* Hf₂Pt₂InSb (space group I4̄2d, #122): r2SCAN+rVV10 G 70 GPa, tensile modulus 181 GPa
* Ba₂Ta₅Nb₁₀O₃₂ (space group P1, #1): DFT-r2SCAN heat of formation -2.96 eV per atom
* ZnInAsTe (space group R3m, #160): r2SCAN+rVV10 magnetic moment per atom 0.00 μ_B/atom
* sulvanite Cu₃NbTe₄ (space group P4̄3m, #215), temperature: 300: DFT-r2SCAN phonon thermal conductivity κph in the direction where it is highest, from the Boltzmann equation with r2SCAN at 300 K 5.05 W m⁻¹ K⁻¹, κL (avg., isotopically pure, 300 K, r2SCAN-BTE) 5.13 W m⁻¹ K⁻¹, τ_4ph⁻¹/τ_tot⁻¹ for heat-carrying modes (r2SCAN-BTE, T = 300 K) 9.0 %, phonon mean free path at which the normalized cumulative κL reaches 0.5 (BTE with r2SCAN, T = 300 K) 83.2 nm, r2SCAN phonon thermal conductivity in the a direction at 300 K from Boltzmann transport theory 5.05 W m⁻¹ K⁻¹, BTE-calculated b-direction phonon thermal conductivity κph at 300 K in r2SCAN 5.05 W m⁻¹ K⁻¹